First-principles data

* MgGaO(BO3) in Pnma, gap: HSE06, wavelength: 589, thickness: 500: r2SCAN with independent particles and HSE06's gap, at long wavelengths static refractive index in the independent-particle approximation 1.73, static birefringence Δn (IPA) 0.043
* Cu2CdSiSe4 in Pmn2_1, gap: own, wavelength: 589, thickness: 500: r2SCAN with independent particles and r2SCANh's gap, at long wavelengths static refractive index in the independent-particle approximation 2.709, static birefringence Δn (IPA) 0.063
* AsSe2 in C2, gap: own, wavelength: 589, thickness: 500: r2SCAN with independent particles and r2SCANh's gap, at long wavelengths static refractive index in the independent-particle approximation 2.785, static birefringence Δn (IPA) 0.476
* Hg3GeO4 in P1, gap: HSE06, wavelength: 589, thickness: 500: r2SCAN with independent particles and HSE06's gap, at long wavelengths static refractive index in the independent-particle approximation 2.11, static birefringence Δn (IPA) 0.412
* La2ReO5 in I4/m, gap: HSE06, wavelength: 589, thickness: 500: r2SCAN with independent particles and HSE06's gap, at long wavelengths static refractive index in the independent-particle approximation 2.27, static birefringence Δn (IPA) 0.167
* CdZnGe2P4 in I-4, gap: HSE06, wavelength: 589, thickness: 500: r2SCAN+rVV10 with independent particles and HSE06's gap, at long wavelengths static refractive index in the independent-particle approximation 3.16, static birefringence Δn (IPA) 0.024
* La3YO6 in Ia-3, gap: HSE06, wavelength: 589, thickness: 500: r2SCAN with independent particles and HSE06's gap, at long wavelengths static refractive index in the independent-particle approximation 1.935, static birefringence Δn (IPA) 0.000
* Sr2YNbO6 in P21/c, gap: HSE06, wavelength: 589, thickness: 500: r2SCAN with independent particles and HSE06's gap, at long wavelengths static refractive index in the independent-particle approximation 2.002, static birefringence Δn (IPA) 0.010
* lithium zirconium nitride in P-3m1, gap: HSE06, wavelength: 589, thickness: 500: r2SCAN with independent particles and HSE06's gap, at long wavelengths static refractive index in the independent-particle approximation 2.53, static birefringence Δn (IPA) 0.276
* Ga2GeTe in I-42d, gap: HSE06, wavelength: 589, thickness: 500: r2SCAN with independent particles and HSE06's gap, at long wavelengths static refractive index in the independent-particle approximation 3.57, static birefringence Δn (IPA) 0.022
* scheelite hafnium germanate, gap: HSE06, wavelength: 589, thickness: 500: r2SCAN+rVV10 with independent particles and HSE06's gap, at long wavelengths static refractive index in the independent-particle approximation 2.00, static birefringence Δn (IPA) 0.047
* MgAl2GeN4 in Pmn2_1, gap: HSE06, wavelength: 589, thickness: 500: r2SCAN with independent particles and HSE06's gap, at long wavelengths static refractive index in the independent-particle approximation 2.04, static birefringence Δn (IPA) 0.030
* Cu2GaBS4 in I-4, gap: HSE06, wavelength: 589, thickness: 500: r2SCAN with independent particles and HSE06's gap, at long wavelengths static refractive index in the independent-particle approximation 2.61, static birefringence Δn (IPA) 0.013
* Al2GeO4 in Ama2, gap: HSE06, wavelength: 589, thickness: 500: r2SCAN with independent particles and HSE06's gap, at long wavelengths static refractive index in the independent-particle approximation 1.75, static birefringence Δn (IPA) 0.091